## wurtzite GaN (P63mc), Pd on Ga's site, charge -1, spin 1, about Cs symmetry, nucleus: Ga with 4 N at 1.90 to 1.96 Å, 3.24 Å from the atom with the most spin, mean of 2 alike
DD-PBE0 on HSE06 geometries results
CQ(⁶⁹Ga): -12.9 MHz
Voronoi spin population of the atom: 0.002 electrons

## beta-Ga2O3 (No. 12), In–vacancy defect pair (In_{Ga}–V_{Ga}), charge -2, spin 1/2, on the Ga site with 4 O at a mean 1.84 Å and the Ga site with 6 O at a mean 2.00 Å, about Cs symmetry, nucleus: Ga with 4 O at 1.83 to 1.87 Å, 3.23 Å from the atom with the most spin, mean of 2 alike
PBEsol on HSE06 geometries results
CQ(⁶⁹Ga): 15.0 MHz
Voronoi spin population of the atom: -0.001 electrons